C vacancy near the interface of a SiO<sub>2</sub> layer on 4H-SiC(1-100), depth 0.2 Å on the 4H-SiC side of interface 2, 1O+3Si coordination
functional: HSE06
remark: one site in one model; a metastable level; the defect moves or rebonds away from this site; includes a wider rearrangement of the stack; this method missed its lab check
transition level above valence band of amorphous SiO2 (+1/0): 2.59 eV
transition level below conduction band of amorphous SiO2 (+1/0): 4.89 eV